We ran harmonic transition-state theory on optB88-vdW//rev-vdW-DF2 on the reaction Ru(Me-amd)2(CO)2* → Ru(CH3NC(CH3)NCH2)(Me-amd)(CO)2* + H* on Ru(10-15) precovered with 10.6 B per nm² (1.69 nm² cell, Me-amd: N,N'-dimethylacetamidinate) (remark: the same calculation in rev-vdW-DF2 missed its lab check on clean surfaces' barriers; the surface itself rearranges; a bond is so stretched that an adsorbate may be little more than its pieces; the barrier may be far too high, as the path may not begin at the reactant's lowest pose; the search may have missed a lower arrangement of the layer; may be too fast, as any rise to the separated fragments isn't counted) and found that its log10 of the forward rate constant in s⁻¹ at 200 °C is 4.9, its log10 of the forward rate constant in s⁻¹ at 300 °C is 6.2 and its log10 of the forward rate constant in s⁻¹ at 400 °C is 7.0.
When the reaction TaH(NH2)Cp2* + H* → Ta(NH2)Cp2* + H2* on N-terminated ε-TaN(10-11) is calculated with harmonic transition-state theory on r²SCAN+rVV10//rev-vdW-DF2 (remark: the same calculation in rev-vdW-DF2 missed its lab check on barriers; an adsorbate's ring lies on the surface, and has nearly left its metal; the path's real top is probably higher; only an estimate, as no saddle converged; a reactant or product has no intact minimum), the log10 of the forward rate constant in site⁻¹ s⁻¹ at 200 °C and unit coverages is -4.4, the log10 of the forward rate constant in site⁻¹ s⁻¹ at 300 °C and unit coverages is -1.2 and the log10 of the forward rate constant in site⁻¹ s⁻¹ at 400 °C and unit coverages is 1.1.
We ran HSE06 on r²SCAN geometries on substitutional Zn on the Ga site at the As-core undissociated 60° dislocation in GaAs (gallium monoarsenide) (space group F-43m) (Burgers vector 1/2⟨110⟩, line along ⟨110⟩, glide plane (111), core structure: glide set, with a 5/7 ring and a single period, one defect per 16.0 Å of line) (remark: the same calculation in r2SCAN missed its lab check in Si; includes the potential of a charged line, which depends on the cell) and found that its dislocation binding energy of the defect with charge -1, positive if attractive is 0.30 eV.
We ran CCSD(T)//ωB97X-D3(BJ) on the gas-phase dissociative ionization e⁻ + Ga(NMe2)2 → Ga(NMe2) + NMe2⁺ (rearranged) + 2 e⁻ (remark: not checked against measurements) and found that its thermodynamic threshold energy at 0 K is 6.83 eV.